Simulation summary

When Al2H3P3O9 (P63/m, no. 176) is calculated with RPBE (remark: doubtful: it includes the strain energy of another functional's geometry), the E_f is -1.9 eV/atom.